DFT results

| Formula | System | Theory | Remark | Excess stress per face along the cell's 7.86 Å edge (positive if tensile) [N/m] | Excess stress per face perpendicular to the cell's 7.86 Å edge (positive if tensile) [N/m] | Magnitude of the shear excess stress per face along the cell's 7.86 Å edge [N/m] |
|---|---|---|---|---|---|---|
| free-standing (0001) film of 4 cation layers cut from hexagonal (P-3m1) La2O3 | orientation referred to a 3.9 Å × 3.9 Å × 6.1 Å cell, 2×2 periodic cell, after adsorption of 5 HF per 53 Å² on each face | r²SCAN+rVV10 | not checked against measurements; the film left that phase as it relaxed, and what it became depends on the search; the phase may yet survive in DFT | 0.57 | 0.18 | 0.33 |